First-principles data

the aqueous conversion of [Pb(HO2)(OH)(H2O)2] (distorted seesaw, singlet, ligand bound by 1 O, protonated at O) to [Pb(H2O2)(OH)2] (trigonal pyramidal, singlet, ligand bound by 1 OH, protonated at O and coordinated O), balanced by liquid water; ligand, in any protonation state: peroxide; LC-ωPBE-D3(BJ)/SMD//B3LYP-D4 with no outer waters (remark: not checked against measurements); standard ΔG at 25 °C: -4.7 kJ/mol
bond cleavage in MoO2Cl2* yielding MoO2Cl* and Cl* on the Mo/N-terminated (001) facet of β-phase Mo2N; RPBE//rev-vdW-DF2 (remark: it probably has a faster way to split); ETS − EIS, with the adsorbed reactant as initial state: 0.36 eV; energy of the activated complex relative to the reactant in the gas phase: -3.23 eV